Relaxed structures from a DFT study of Ar on Nb's site at the 1/2⟨111⟩ edge dislocation in Nb (Im-3m)

They can include metastable forms and reference structures, such as a clean host or a free molecule. Learned potentials proposed many of the starting structures, and made any amorphous part.

The defect in the dipole's cell (ArNb413), relaxed in PBEsol with the first 231 atoms held:
414
Lattice="32.6508 0 0 0.5205 27.8185 -2.6723 0 0 8.0168" pbc="T T T"
Nb 25.284 17.039 -1.354
Nb 22.582 17.095 -1.353
Nb 23.793 21.912 -1.389
Nb 20.648 22.086 -1.402
Nb 17.668 22.239 -1.383
Nb 23.89 26.363 -1.35
Nb 20.927 26.477 -1.362
Nb 17.927 26.644 -1.361
Nb 14.924 26.809 -1.356
Nb 19.906 17.304 -1.349
Nb 17.246 17.505 -1.334
Nb 26.84 26.405 -1.327
Nb 3.302 5.685 -0.053
Nb 6.39 5.885 -0.086
Nb 21.847 19.557 -0.133
Nb 19.237 19.814 -0.052
Nb 19.835 24.319 -0.05
Nb 24.354 0.816 -0.009
Nb 21.44 0.858 -0.006
Nb 27.271 0.87 -0.011
Nb 18.482 0.978 -0.004
Nb 30.233 0.993 -0.014
Nb 15.481 1.141 0.003
Nb 12.477 1.31 0.004
Nb 21.5 5.403 -0.008
Nb 24.36 5.384 -0.013
Nb 27.224 5.407 -0.016
Nb 18.624 5.462 0.002
Nb 30.104 5.469 -0.021
Nb 0.351 5.561 -0.037
Nb 15.724 5.557 0.021
Nb 12.765 5.692 0.037
Nb 21.573 10.046 -0.038
Nb 24.371 10.016 -0.019
Nb 27.172 10.042 0.006
Nb 18.805 10.137 -0.041
Nb 29.946 10.129 0.016
Nb 16.091 10.279 -0.03
Nb 13.425 10.468 -0.014
Nb 24.377 14.71 -0.019
Nb 21.621 14.776 -0.034
Nb 27.14 14.761 -0.001
Nb 18.927 14.946 -0.017
Nb 16.256 15.135 0.001
Nb 24.396 19.438 -0.031
Nb 25.882 24.14 0.009
Nb 22.866 24.154 -0.032
Nb 16.822 24.494 -0.044
Nb 9.659 5.895 0.06
Nb 4.67 8.166 1.25
Nb 7.227 8.385 1.241
Nb 20.5 3.145 1.339
Nb 23.394 3.094 1.328
Nb 26.281 3.11 1.319
Nb 17.57 3.249 1.349
Nb 29.187 3.184 1.31
Nb 32.135 3.3 1.299
Nb 2.482 3.455 1.286
Nb 5.515 3.633 1.29
Nb 8.533 3.694 1.328
Nb 20.587 7.726 1.312
Nb 23.418 7.691 1.316
Nb 26.255 7.699 1.328
Nb 29.085 7.746 1.334
Nb 17.778 7.8 1.318
Nb 31.895 7.833 1.331
Nb 15.009 7.916 1.344
Nb 2.006 7.959 1.305
Nb 20.691 12.442 1.295
Nb 23.449 12.367 1.309
Nb 26.223 12.377 1.333
Nb 28.975 12.471 1.346
Nb 17.977 12.588 1.302
Nb 15.299 12.77 1.318
Nb 23.482 17.05 1.316
Nb 26.185 17.077 1.317
Nb 20.791 17.225 1.321
Nb 18.135 17.444 1.333
Nb 24.929 21.908 1.348
Nb 21.684 22.006 1.252
Nb 18.651 22.197 1.285
Nb 21.92 26.427 1.311
Nb 24.873 26.358 1.333
Nb 27.831 26.449 1.347
Nb 18.929 26.586 1.311
Nb 15.924 26.755 1.314
Nb 14.587 3.4 1.363
Nb 11.556 3.588 1.361
Nb 12.324 8.103 1.392
Nb 9.76 8.363 1.449
Nb 22.695 19.476 2.53
Nb 31.067 5.497 2.647
Nb 1.327 5.598 2.631
Nb 4.307 5.744 2.611
Nb 7.445 5.911 2.619
Nb 22.504 10.029 2.639
Nb 19.723 10.1 2.63
Nb 16.988 10.227 2.637
Nb 22.532 14.739 2.639
Nb 19.82 14.884 2.649
Nb 20.125 19.745 2.602
Nb 17.428 19.921 2.644
Nb 20.848 24.253 2.623
Nb 17.82 24.44 2.623
Nb 22.415 0.834 2.666
Nb 25.322 0.824 2.663
Nb 19.474 0.93 2.667
Nb 28.252 0.904 2.662
Nb 16.484 1.085 2.673
Nb 13.477 1.254 2.675
Nb 19.585 5.438 2.669
Nb 22.454 5.392 2.662
Nb 25.314 5.388 2.658
Nb 28.182 5.424 2.655
Nb 16.697 5.521 2.687
Nb 13.761 5.641 2.702
Nb 10.708 5.841 2.738
Nb 25.306 10.019 2.662
Nb 28.101 10.064 2.683
Nb 30.86 10.171 2.688
Nb 14.311 10.4 2.653
Nb 25.303 14.714 2.66
Nb 28.047 14.807 2.669
Nb 17.146 15.073 2.667
Nb 25.23 19.433 2.723
Nb 23.873 24.131 2.653
Nb 26.89 24.174 2.693
Nb 5.519 8.267 3.889
Nb 22.733 21.94 3.919
Nb 21.468 3.121 4.008
Nb 24.356 3.092 3.997
Nb 27.246 3.13 3.988
Nb 18.552 3.208 4.018
Nb 30.165 3.218 3.98
Nb 0.478 3.348 3.967
Nb 15.587 3.345 4.031
Nb 12.568 3.525 4.036
Nb 6.523 3.672 3.973
Nb 9.539 3.677 4.014
Nb 21.529 7.71 3.985
Nb 24.364 7.689 3.992
Nb 27.2 7.711 4.003
Nb 18.711 7.77 3.987
Nb 30.025 7.771 4.008
Nb 0.172 7.871 3.996
Nb 15.926 7.873 4.006
Nb 2.905 8.016 3.965
Nb 13.208 8.029 4.043
Nb 8.07 8.384 3.988
Nb 21.606 12.408 3.969
Nb 24.373 12.36 3.989
Nb 27.144 12.4 4.012
Nb 18.876 12.534 3.97
Nb 16.19 12.708 3.986
Nb 24.383 17.029 3.989
Nb 27.087 17.131 3.988
Nb 21.682 17.154 3.994
Nb 19.022 17.378 4
Nb 19.643 22.148 3.95
Nb 16.693 22.278 3.967
Nb 22.907 26.388 3.986
Nb 25.856 26.374 4.014
Nb 19.931 26.53 3.982
Nb 28.824 26.497 4.018
Nb 16.925 26.699 3.984
Nb 10.613 8.295 4.126
Nb 26.003 21.923 4.066
Nb 23.555 19.439 5.239
Nb 20.999 19.66 5.246
Nb 23.385 0.819 5.338
Nb 26.294 0.843 5.334
Nb 20.46 0.89 5.339
Nb 29.24 0.946 5.333
Nb 17.484 1.03 5.343
Nb 14.479 1.197 5.348
Nb 20.543 5.418 5.339
Nb 23.407 5.386 5.333
Nb 26.268 5.395 5.329
Nb 29.142 5.445 5.326
Nb 32.032 5.528 5.313
Nb 2.31 5.639 5.299
Nb 5.342 5.82 5.266
Nb 23.437 10.02 5.318
Nb 26.24 10.027 5.343
Nb 20.645 10.069 5.304
Nb 17.893 10.18 5.306
Nb 15.199 10.337 5.321
Nb 12.541 10.544 5.335
Nb 23.452 14.719 5.317
Nb 26.226 14.729 5.34
Nb 20.717 14.826 5.315
Nb 18.036 15.011 5.334
Nb 18.34 19.873 5.304
Nb 24.876 24.126 5.34
Nb 21.859 24.197 5.301
Nb 18.825 24.383 5.294
Nb 17.661 5.49 5.352
Nb 14.746 5.596 5.37
Nb 11.752 5.76 5.393
Nb 8.58 5.912 5.356
Nb 29.026 10.093 5.359
Nb 31.768 10.217 5.36
Nb 26.088 19.455 5.444
Nb 31.147 3.257 6.648
Nb 1.477 3.4 6.634
Nb 3.794 8.084 6.621
Nb 6.368 8.347 6.551
Nb 22.526 12.383 6.646
Nb 19.78 12.485 6.64
Nb 22.432 3.104 6.676
Nb 25.318 3.097 6.667
Nb 19.529 3.174 6.687
Nb 28.215 3.155 6.657
Nb 16.581 3.294 6.699
Nb 13.58 3.459 6.709
Nb 10.547 3.64 6.699
Nb 7.53 3.692 6.659
Nb 19.647 7.746 6.658
Nb 22.473 7.699 6.658
Nb 25.31 7.691 6.669
Nb 28.143 7.726 6.677
Nb 16.848 7.834 6.669
Nb 30.961 7.8 6.679
Nb 1.093 7.912 6.66
Nb 14.101 7.968 6.701
Nb 8.903 8.386 6.742
Nb 25.299 12.364 6.67
Nb 28.062 12.431 6.688
Nb 17.082 12.647 6.652
Nb 14.409 12.833 6.669
Nb 11.458 8.194 6.768
Nb 27.977 17.199 -1.355
Nb 30.636 17.412 -1.368
Nb 0.661 17.583 -1.378
Nb 3.356 17.666 -1.396
Nb 6.195 17.702 -1.371
Nb 14.758 22.344 -1.365
Nb 3.23 22.409 -1.352
Nb 11.88 22.413 -1.353
Nb 11.957 26.946 -1.351
Nb 14.549 17.656 -1.322
Nb 8.996 17.788 -1.333
Nb 11.793 17.754 -1.322
Nb 27.051 21.977 -1.276
Nb 30.104 22.17 -1.315
Nb 33.032 22.273 -1.324
Nb 9.019 22.442 -1.339
Nb 6.153 22.506 -1.348
Nb 29.821 26.55 -1.328
Nb 32.822 26.715 -1.338
Nb 3.164 26.866 -1.35
Nb 6.119 26.978 -1.344
Nb 9.037 27.01 -1.339
Ar 5.576 20.107 -0.465
Nb 0.579 1.15 -0.026
Nb 3.581 1.312 -0.031
Nb 6.558 1.44 -0.029
Nb 9.507 1.445 -0.001
Nb 32.669 10.267 0.011
Nb 2.693 10.447 0
Nb 5.356 10.666 -0.005
Nb 10.761 10.687 -0.007
Nb 8.059 10.789 -0.005
Nb 29.84 14.923 -0.015
Nb 32.512 15.109 -0.029
Nb 2.553 15.278 -0.03
Nb 13.569 15.302 0.015
Nb 5.291 15.411 -0.03
Nb 8.061 15.45 -0.009
Nb 10.833 15.417 0.018
Nb 29.544 19.784 0.025
Nb 32.257 19.93 -0.012
Nb 16.511 19.963 -0.018
Nb 2.383 20.051 -0.019
Nb 8.145 20.132 0.024
Nb 10.939 20.111 0.005
Nb 13.719 20.06 -0.003
Nb 28.912 24.284 0.028
Nb 31.93 24.456 0.02
Nb 2.249 24.597 0.014
Nb 13.863 24.629 -0.031
Nb 5.172 24.682 0.002
Nb 8.064 24.737 -0.007
Nb 10.951 24.711 -0.014
Nb 26.94 19.525 0.102
Nb 31.682 12.627 1.339
Nb 1.709 12.812 1.325
Nb 4.395 12.995 1.31
Nb 12.627 12.954 1.34
Nb 7.134 13.101 1.322
Nb 9.906 13.085 1.347
Nb 28.867 17.275 1.316
Nb 31.527 17.478 1.303
Nb 1.589 17.631 1.291
Nb 15.458 17.612 1.347
Nb 4.326 17.738 1.301
Nb 9.942 17.792 1.342
Nb 1.356 22.313 1.336
Nb 15.724 22.312 1.3
Nb 4.237 22.411 1.348
Nb 9.98 22.429 1.327
Nb 12.839 22.4 1.322
Nb 30.821 26.604 1.343
Nb 1.173 26.767 1.327
Nb 4.161 26.91 1.318
Nb 12.939 26.909 1.321
Nb 7.099 26.998 1.328
Nb 10.005 27 1.327
Nb 12.72 17.722 1.357
Nb 7.157 17.754 1.357
Nb 28.094 22.055 1.378
Nb 31.085 22.209 1.355
Nb 7.138 22.479 1.377
Nb 1.583 1.201 2.643
Nb 4.58 1.36 2.638
Nb 0.752 15.169 2.638
Nb 3.454 15.325 2.638
Nb 6.199 15.436 2.647
Nb 0.536 19.97 2.642
Nb 3.314 20.065 2.639
Nb 14.842 24.588 2.639
Nb 31.23 1.041 2.653
Nb 10.491 1.408 2.678
Nb 7.541 1.464 2.653
Nb 0.912 10.32 2.679
Nb 3.577 10.521 2.668
Nb 11.656 10.619 2.665
Nb 6.256 10.726 2.667
Nb 8.961 10.779 2.67
Nb 30.729 14.984 2.65
Nb 14.467 15.252 2.685
Nb 11.755 15.386 2.694
Nb 8.994 15.456 2.679
Nb 27.783 19.624 2.744
Nb 30.433 19.844 2.685
Nb 14.656 20.033 2.669
Nb 6.177 20.119 2.68
Nb 9.015 20.127 2.66
Nb 11.852 20.1 2.67
Nb 29.92 24.347 2.699
Nb 32.92 24.507 2.685
Nb 3.22 24.636 2.677
Nb 6.127 24.709 2.675
Nb 9.031 24.733 2.672
Nb 11.922 24.689 2.655
Nb 3.492 3.517 3.959
Nb 29.882 12.516 4.017
Nb 32.578 12.687 4.008
Nb 2.598 12.871 3.995
Nb 13.519 12.894 4.005
Nb 5.293 13.043 3.983
Nb 8.057 13.11 4.005
Nb 10.819 13.058 4.02
Nb 29.751 17.35 3.984
Nb 32.419 17.529 3.966
Nb 16.356 17.561 4.015
Nb 2.49 17.674 3.951
Nb 13.638 17.695 4.028
Nb 5.251 17.771 3.967
Nb 8.061 17.799 4.002
Nb 10.868 17.774 4.02
Nb 29.107 22.117 4.039
Nb 32.066 22.249 4.02
Nb 2.316 22.347 3.992
Nb 5.189 22.402 3.998
Nb 8.061 22.435 4.011
Nb 10.926 22.426 3.996
Nb 13.798 22.371 3.988
Nb 31.825 26.658 4.013
Nb 2.175 26.814 3.997
Nb 5.139 26.947 3.996
Nb 13.929 26.863 3.992
Nb 8.063 27.006 4.002
Nb 10.976 26.973 3.994
Nb 32.228 1.097 5.324
Nb 2.582 1.254 5.317
Nb 5.57 1.404 5.311
Nb 8.524 1.466 5.335
Nb 1.804 10.379 5.348
Nb 4.463 10.595 5.339
Nb 9.86 10.74 5.339
Nb 7.157 10.771 5.337
Nb 28.948 14.863 5.337
Nb 31.622 15.044 5.317
Nb 1.647 15.222 5.308
Nb 4.375 15.369 5.307
Nb 7.141 15.418 5.316
Nb 31.345 19.891 5.339
Nb 1.467 20.005 5.324
Nb 15.586 20.001 5.335
Nb 4.222 20.081 5.263
Nb 7.165 20.12 5.273
Nb 9.963 20.12 5.337
Nb 12.781 20.082 5.334
Nb 15.83 24.543 5.307
Nb 4.199 24.662 5.347
Nb 9.991 24.724 5.337
Nb 12.89 24.66 5.32
Nb 7.109 24.754 5.333
Nb 11.484 1.365 5.35
Nb 15.366 15.195 5.352
Nb 12.665 15.349 5.365
Nb 9.917 15.44 5.358
Nb 28.654 19.712 5.389
Nb 27.901 24.223 5.371
Nb 30.927 24.405 5.367
Nb 1.253 24.557 5.355
Nb 4.505 3.58 6.631
Nb 30.783 12.569 6.688
Nb 0.815 12.744 6.677
Nb 3.491 12.933 6.662
Nb 11.727 13.01 6.691
Nb 6.21 13.076 6.66
Nb 8.986 13.1 6.688

The defect in the perfect supercell (ArNb215), relaxed in PBEsol with the first 32 atoms held:
216
Lattice="22.6749 0 0 11.3375 20.8283 4.0084 0 0 8.0168" pbc="T T T"
Nb 14.172 0 0
Nb 15.117 0 2.672
Nb 15.117 9.257 2.672
Nb 9.448 13.886 2.672
Nb 12.282 13.886 2.672
Nb 17.951 13.886 2.672
Nb 14.172 6.943 4.008
Nb 14.172 11.571 4.008
Nb 17.006 11.571 4.008
Nb 22.675 16.2 4.008
Nb 25.509 16.2 4.008
Nb 28.344 16.2 4.008
Nb 10.393 13.886 5.345
Nb 18.896 13.886 5.345
Nb 24.565 18.514 5.345
Nb 27.399 18.514 5.345
Nb 12.282 11.571 6.681
Nb 15.117 11.571 6.681
Nb 23.62 16.2 6.681
Nb 26.454 16.2 6.681
Nb 29.288 16.2 6.681
Nb 14.172 9.257 8.017
Nb 11.338 13.886 8.017
Nb 17.006 13.886 8.017
Nb 19.841 13.886 8.017
Nb 25.509 18.514 8.017
Nb 13.227 11.571 9.353
Nb 16.061 11.571 9.353
Nb 21.73 16.2 9.353
Nb 24.565 16.2 9.353
Nb 27.399 16.2 9.353
Nb 26.454 18.514 10.689
Nb 17.005 0.001 0.002
Nb 19.834 -0.001 0.002
Nb 7.565 2.313 1.328
Nb 10.388 2.306 1.337
Nb 13.228 2.315 1.335
Nb 16.058 2.316 1.335
Nb 18.893 2.315 1.342
Nb 21.73 2.314 1.341
Nb 13.229 6.941 1.336
Nb 16.059 6.943 1.337
Nb 18.892 6.945 1.339
Nb 10.396 6.952 1.338
Nb 4.784 2.246 1.366
Nb 1.827 2.258 1.366
Nb 4.75 7.007 1.357
Nb 12.281 0.001 2.671
Nb 17.948 -0.001 2.673
Nb 6.616 4.641 2.66
Nb 9.45 4.632 2.668
Nb 12.282 4.628 2.67
Nb 15.114 4.628 2.671
Nb 17.948 4.63 2.678
Nb 20.777 4.634 2.667
Nb 23.571 4.643 2.709
Nb 3.776 4.669 2.749
Nb 6.621 9.271 2.678
Nb 9.453 9.263 2.676
Nb 12.281 9.259 2.672
Nb 17.948 9.26 2.674
Nb 20.781 9.26 2.671
Nb 23.615 9.267 2.678
Nb 26.443 9.264 2.673
Nb 15.118 13.884 2.672
Nb 23.617 13.884 2.674
Nb 29.289 13.888 2.674
Nb 2.826 2.319 4.013
Nb 5.67 2.306 4.002
Nb 8.505 2.315 3.999
Nb 11.339 2.314 4.005
Nb 14.173 2.314 4.008
Nb 17.005 2.317 4.009
Nb 19.833 2.319 4.013
Nb 22.668 2.316 4.009
Nb 8.509 6.946 4.005
Nb 11.342 6.944 4.007
Nb 17.004 6.942 4.009
Nb 19.838 6.945 4.011
Nb 25.505 6.941 4.02
Nb 5.664 6.962 4.017
Nb 22.677 6.953 4.006
Nb 8.502 11.574 4.01
Nb 11.339 11.573 4.01
Nb 19.841 11.575 4.009
Nb 22.674 11.573 4.005
Nb 25.506 11.574 4.007
Nb 28.341 11.574 4.012
Nb 11.338 16.195 4.004
Nb 14.171 16.193 4.007
Nb 17.003 16.198 4.009
Nb 19.839 16.203 4.01
Nb 31.178 16.2 4.006
Nb 34.003 20.822 4.013
Nb 7.569 -0.002 5.341
Nb 10.398 -0.002 5.344
Nb 13.229 -0.001 5.344
Nb 16.063 0.002 5.345
Nb 21.709 -0.002 5.344
Nb 7.567 4.635 5.336
Nb 10.397 4.628 5.332
Nb 13.229 4.627 5.344
Nb 16.059 4.63 5.346
Nb 24.549 4.642 5.338
Nb 4.75 4.652 5.324
Nb 10.398 9.258 5.348
Nb 13.228 9.258 5.345
Nb 16.063 9.257 5.345
Nb 18.892 9.26 5.344
Nb 21.718 9.268 5.339
Nb 24.57 9.254 5.349
Nb 27.405 9.273 5.345
Nb 7.559 13.888 5.345
Nb 13.227 13.885 5.345
Nb 16.062 13.887 5.345
Nb 21.729 13.889 5.345
Nb 24.563 13.888 5.346
Nb 27.398 13.884 5.341
Nb 10.384 18.508 5.335
Nb 13.226 18.509 5.335
Nb 16.062 18.509 5.343
Nb 18.901 18.508 5.346
Nb 21.735 18.512 5.343
Nb 30.226 18.51 5.345
Nb 18.891 4.632 5.35
Nb 21.73 4.638 5.361
Nb 7.567 9.26 5.352
Nb 3.781 2.258 6.609
Nb 6.617 2.312 6.659
Nb 9.449 2.313 6.671
Nb 12.283 2.314 6.679
Nb 15.114 2.316 6.68
Nb 17.951 2.312 6.682
Nb 20.772 2.326 6.687
Nb 23.562 2.284 6.652
Nb 9.459 6.944 6.677
Nb 12.286 6.943 6.679
Nb 15.114 6.941 6.681
Nb 17.947 6.95 6.68
Nb 20.779 6.94 6.685
Nb 6.616 6.953 6.681
Nb 23.589 6.973 6.671
Nb 26.442 6.968 6.684
Nb 6.616 11.575 6.688
Nb 9.45 11.574 6.682
Nb 17.949 11.572 6.681
Nb 20.784 11.576 6.681
Nb 23.617 11.574 6.68
Nb 26.451 11.574 6.681
Nb 9.448 16.198 6.679
Nb 12.282 16.201 6.68
Nb 15.117 16.197 6.679
Nb 17.952 16.196 6.683
Nb 20.787 16.199 6.682
Nb 12.258 20.796 6.694
Nb 15.116 20.819 6.674
Nb 17.963 20.82 6.675
Nb 20.792 20.823 6.68
Nb 32.11 20.824 6.684
Nb 8.505 0 8.013
Nb 11.339 -0.001 8.014
Nb 8.54 4.636 8.008
Nb 11.336 4.629 8.013
Nb 14.171 4.627 8.018
Nb 17.008 4.631 8.02
Nb 19.831 4.632 8.019
Nb 22.659 4.645 8.021
Nb 5.75 4.667 7.993
Nb 25.507 9.247 8.016
Nb 5.666 9.269 8.013
Nb 8.507 9.262 8.02
Nb 11.341 9.26 8.018
Nb 17.005 9.258 8.019
Nb 19.84 9.258 8.018
Nb 22.677 9.258 8.021
Nb 8.501 13.884 8.018
Nb 14.172 13.883 8.018
Nb 22.675 13.886 8.018
Nb 25.509 13.891 8.017
Nb 28.342 13.888 8.016
Nb 11.334 18.511 8.011
Nb 14.173 18.513 8.009
Nb 17.008 18.509 8.019
Nb 19.842 18.511 8.017
Nb 22.678 18.512 8.017
Nb 28.341 18.514 8.016
Nb 31.176 18.511 8.017
Ar 3.178 4.21 8.249
Nb 7.569 6.945 9.349
Nb 21.727 11.574 9.348
Nb 10.392 16.197 9.349
Nb 13.225 20.822 9.349
Nb 16.071 20.8 9.326
Nb 21.734 6.946 9.351
Nb 24.556 6.958 9.353
Nb 7.56 11.579 9.358
Nb 10.394 11.575 9.355
Nb 18.894 11.573 9.353
Nb 24.564 11.573 9.35
Nb 27.397 11.578 9.353
Nb 13.227 16.197 9.351
Nb 16.061 16.201 9.352
Nb 18.894 16.201 9.355
Nb 30.231 16.198 9.352
Nb 30.226 20.826 9.352
Nb 20.783 13.89 10.689
Nb 26.453 13.889 10.687
Nb 12.276 18.509 10.685
Nb 15.11 18.51 10.69
Nb 17.953 18.516 10.701
Nb 20.789 18.514 10.688
Nb 23.622 18.513 10.689
Nb 29.284 18.513 10.69
Nb 32.117 18.508 10.686
Nb 14.162 20.823 12.016
Nb 17.007 20.822 12.017
